Relaxed structures from a DFT study of cyclo[C(CH2)CCCHCH] adsorbed on Al-terminated D023-ZrAl3(110)

They can include metastable forms and reference structures, such as a clean host or a free molecule. Learned potentials proposed many of the starting structures, and made any amorphous part.

A slab (Al66C6H4Zr18), relaxed in rev-vdW-DF2 with the first 48 atoms held:
94
Lattice="12.1265 0 0 -0.2084 12.1247 0 0 0 25" pbc="T T F"
Al 6.063 0 6
Al 0.993 1.01 6
Al 8.05 2.021 6
Al 2.979 3.031 6
Al 10.036 4.042 6
Al 4.966 5.052 6
Al -0.104 6.062 6
Al 6.952 7.073 6
Al 1.882 8.083 6
Al 8.938 9.094 6
Al 3.869 10.104 6
Al 10.925 11.114 6
Al 3.529 0.505 7.417
Zr 10.662 1.439 7.417
Zr 5.437 2.602 7.417
Al 0.444 3.537 7.417
Al 7.502 4.546 7.417
Zr 2.508 5.481 7.417
Zr 9.41 6.644 7.417
Al 4.416 7.579 7.417
Al 11.474 8.588 7.417
Zr 6.481 9.523 7.417
Zr 1.256 10.685 7.417
Al 8.389 11.62 7.417
Al 6.063 0 8.834
Al 0.993 1.01 8.834
Al 8.05 2.021 8.834
Al 2.979 3.031 8.834
Al 10.036 4.042 8.834
Al 4.966 5.052 8.834
Al -0.104 6.062 8.834
Al 6.952 7.073 8.834
Al 1.882 8.083 8.834
Al 8.938 9.094 8.834
Al 3.869 10.104 8.834
Al 10.925 11.114 8.834
Zr 3.451 0.581 10.25
Al 10.584 1.516 10.25
Al 5.515 2.525 10.25
Zr 0.522 3.46 10.25
Zr 7.423 4.623 10.25
Al 2.43 5.558 10.25
Al 9.488 6.567 10.25
Zr 4.495 7.502 10.25
Zr 11.396 8.665 10.25
Al 6.403 9.599 10.25
Al 1.334 10.608 10.25
Zr 8.467 11.543 10.25
Al 8.059 2.023 11.582
Al 10.037 4.033 11.585
Al 12.008 6.071 11.574
Al 1.88 8.098 11.629
Al 3.854 10.085 11.634
Al 5.846 12.121 11.581
Al 1.019 1.023 11.729
Al 2.985 3.043 11.688
Al 4.978 5.086 11.717
Al 6.921 7.071 11.721
Al 8.945 9.094 11.711
Al 10.924 11.079 11.765
Zr 5.47 2.624 13.034
Zr 2.484 5.519 13.042
Zr 9.377 6.605 13.029
Zr 10.681 1.428 13.056
Zr 6.481 9.554 13.07
Zr 1.278 10.675 13.086
Al 11.387 8.573 13.209
Al 0.484 3.518 13.309
Al 3.449 0.648 13.428
Al 7.419 4.621 13.434
Al 4.401 7.615 13.402
Al 8.497 11.541 13.465
Al 6.116 0.064 14.226
Al 8.083 2.02 14.229
Al 10.019 4.013 14.239
Al 11.944 6.028 14.236
Al 1.712 7.942 14.348
Al 3.951 10.306 14.361
Al 3.011 3.104 14.466
Al 4.957 5.111 14.537
Al 6.903 7.086 14.543
Al 8.993 9.071 14.53
Al 0.933 1.237 14.719
Al 11.037 10.954 14.658
C 1.785 9.62 15.387
C 0.815 10.687 15.504
C 2.915 9.983 16.267
C 1.345 11.648 16.465
H 3.642 9.257 16.649
C 0.938 0.832 16.721
C 2.597 11.197 16.921
H 12.019 0.801 17.055
H 1.53 1.485 17.372
H 3.221 11.711 17.652

A slab (Al66C6H4Zr18), relaxed in rev-vdW-DF2 with the first 48 atoms held:
94
Lattice="12.1265 0 0 -0.2084 12.1247 0 0 0 25" pbc="T T F"
Al 6.063 0 6
Al 0.993 1.01 6
Al 8.05 2.021 6
Al 2.979 3.031 6
Al 10.036 4.042 6
Al 4.966 5.052 6
Al -0.104 6.062 6
Al 6.952 7.073 6
Al 1.882 8.083 6
Al 8.938 9.094 6
Al 3.869 10.104 6
Al 10.925 11.114 6
Al 3.529 0.505 7.417
Zr 10.662 1.439 7.417
Zr 5.437 2.602 7.417
Al 0.444 3.537 7.417
Al 7.502 4.546 7.417
Zr 2.508 5.481 7.417
Zr 9.41 6.644 7.417
Al 4.416 7.579 7.417
Al 11.474 8.588 7.417
Zr 6.481 9.523 7.417
Zr 1.256 10.685 7.417
Al 8.389 11.62 7.417
Al 6.063 0 8.834
Al 0.993 1.01 8.834
Al 8.05 2.021 8.834
Al 2.979 3.031 8.834
Al 10.036 4.042 8.834
Al 4.966 5.052 8.834
Al -0.104 6.062 8.834
Al 6.952 7.073 8.834
Al 1.882 8.083 8.834
Al 8.938 9.094 8.834
Al 3.869 10.104 8.834
Al 10.925 11.114 8.834
Zr 3.451 0.581 10.25
Al 10.584 1.516 10.25
Al 5.515 2.525 10.25
Zr 0.522 3.46 10.25
Zr 7.423 4.623 10.25
Al 2.43 5.558 10.25
Al 9.488 6.567 10.25
Zr 4.495 7.502 10.25
Zr 11.396 8.665 10.25
Al 6.403 9.599 10.25
Al 1.334 10.608 10.25
Zr 8.467 11.543 10.25
Al 8.046 2.035 11.578
Al 1.88 8.094 11.564
Al 3.88 10.109 11.579
Al 5.858 12.122 11.581
Al 0.994 1.043 11.721
Al 2.95 3.02 11.706
Al 10.038 4.069 11.654
Al 4.976 5.048 11.686
Al -0.102 6.053 11.665
Al 6.951 7.049 11.744
Al 8.971 9.101 11.736
Al 10.913 11.118 11.723
Zr 5.403 2.569 13.02
Zr 2.54 5.513 13.013
Zr 1.282 10.715 13.039
Zr 10.627 1.494 13.076
Zr 9.435 6.62 13.097
Zr 6.507 9.53 13.066
Al 7.389 4.553 13.21
Al 0.41 3.595 13.336
Al 3.436 0.6 13.449
Al 4.498 7.534 13.384
Al 11.455 8.657 13.406
Al 8.463 11.568 13.446
Al 7.983 2.009 14.237
Al 1.96 8.163 14.201
Al 3.901 10.131 14.229
Al 5.848 12.121 14.233
Al 9.824 4.036 14.412
Al 0.971 1.095 14.541
Al 2.913 3.072 14.525
Al 4.975 5.037 14.48
Al 0.128 6.174 14.479
Al 10.953 11.142 14.514
Al 6.892 6.996 14.584
Al 8.999 9.116 14.598
C 9.729 5.811 15.446
C 8.661 6.782 15.49
C -0.06 5.629 16.449
C 10.751 6.249 16.395
H -0.043 4.532 16.511
C 9.082 7.813 16.46
H 8.386 8.506 16.949
C 10.327 7.446 17.007
H 0.66 6.086 17.136
H 10.881 7.996 17.768
